Crystal & Symmetry & System & Method & Remark & ΔM$_{tot}$ per vacancy [μB] \\
\hline
rhombohedral Ni$_5$Nb$_3$O$_{12}$ & R3, No. 146 & neutral O vacancy & DFT-r2SCAN & - & -0.09 \\
SiN & P63/mmc & neutral N vacancy & DFT-r2SCAN & - & 1 \\
tetragonal Ag$_5$Ga$_6$O$_{12}$ & I$\bar{4}$, No. 82 & neutral O vacancy & DFT-r2SCAN & - & -1.66 \\
monoclinic La$_2$AlIrO$_6$ & P2$_1$/c, No. 14 & neutral O vacancy & DFT-r2SCAN & - & 0.00 \\
2H-tungsten sulfoselenide & P6$_3$mc, No. 186 & neutral W vacancy & r2SCAN+rVV10 & - & 0.00 \\
rhombohedral Y$_4$AgGe$_2$Si$_3$ & R$\bar{3}$m, No. 166 & neutral Y vacancy & DFT-r2SCAN & - & 0.00 \\
monoclinic Na$_4$AgCl$_6$ & Cc, No. 9 & neutral Ag vacancy & r2SCAN+rVV10 & - & 1 \\
TaPtAl & F-43m & neutral Pt vacancy & DFT-r2SCAN & - & 0.00 \\
monoclinic Ti$_{24}$Ta$_2$O$_{53}$ & C2, No. 5 & neutral O vacancy & r2SCAN+U & - & 1.22 \\
Al5O6(AsO4) & P2/m & neutral O vacancy & DFT-r2SCAN & - & 0.00 \\
Si7B5C7 & Cm & neutral Si vacancy & DFT-r2SCAN & - & 0.00 \\
tetragonal BaLa$_2$Te$_4$ & I$\bar{4}$2d, No. 122 & neutral Te vacancy & r2SCAN+rVV10 & - & 0.00 \\
hexagonal Ca$_4$Al$_2$Sb$_2$Se$_3$ & P6$_3$/mmc, No. 194 & neutral Se vacancy & DFT-r2SCAN & - & 0.00 \\
K2ZnH4 & Pnma & neutral Zn vacancy & DFT-r2SCAN & - & 0.00 \\
LaGeAsO6 & P312 & neutral O vacancy & DFT-r2SCAN & - & 0.00 \\
trigonal La$_2$Pd$_2$Se & P$\bar{3}$m1, No. 164 & neutral Se vacancy & DFT-r2SCAN & - & 0.69 \\
cubic Sc$_8$Pt$_{24}$B & Pm$\bar{3}$m, No. 221 & neutral Sc vacancy & DFT-r2SCAN & - & 0.00 \\
fergusonite yttrium niobate & - & neutral O vacancy & DFT-r2SCAN & - & 0.00 \\
trigonal ZrMo$_7$N$_8$ & P3m1, No. 156 & neutral N vacancy & DFT-r2SCAN & - & 0.00 \\
monoclinic Ni$_3$Pt$_7$ & C2/m, No. 12 & neutral Ni vacancy & DFT-r2SCAN & - & -1.57 \\
CaGd3Y4N8 & I4/mmm & neutral N vacancy & DFT-r2SCAN & - & 2.88 \\
rhombohedral K$_{12}$Hg$_2$BiTe$_5$ & R$\bar{3}$m, No. 166 & neutral Te vacancy & r2SCAN+rVV10 & - & 0.00 \\
AgZnInTe3 & Cm & neutral Te vacancy & r2SCAN+rVV10 & - & 0.00 \\
hexagonal W$_6$Al$_2$C$_5$ & P6$_3$/mmc, No. 194 & neutral Al vacancy & DFT-r2SCAN & - & 0.00 \\
rhombohedral Y$_2$Mn$_3$Te$_3$O$_{18}$ & R32, No. 155 & neutral O vacancy & r2SCAN+rVV10 & - & 0.00 \\
β-gadolinium molybdate & P$\bar{4}$2$_1$m, No. 113 & neutral Mo vacancy & DFT-r2SCAN & - & 2 \\
MnHfO3 & Ibca & neutral O vacancy & r2SCAN+U & - & 0.00 \\
orthorhombic W$_4$Al$_3$B$_4$ & Immm, No. 71 & neutral Al vacancy & DFT-r2SCAN & - & 0.00 \\
tetragonal Ta$_3$NbO$_4$(AsO$_4$)$_4$ & P4, No. 75 & neutral O vacancy & DFT-r2SCAN & - & 0.00 \\
monoclinic Dy$_5$AsS$_5$ & C2/m, No. 12 & neutral S vacancy & DFT-r2SCAN & 4f moments left out & 0.00 \\
BiScS3 & Pnma & neutral S vacancy & HSE06+D3 & - & 0.00 \\
monoclinic La$_7$Sc$_8$ThO$_{24}$ & Pm, No. 6 & neutral O vacancy & DFT-r2SCAN & - & 0.72 \\